DFT results

Sr3AsS2 [P-62m]
functional: HSEsol
volume: 28.0 Å³ per atom

cobalt(III) phosphate [I-4]
functional: r2SCAN+U
net magnetic moment: 0.00 μB per atom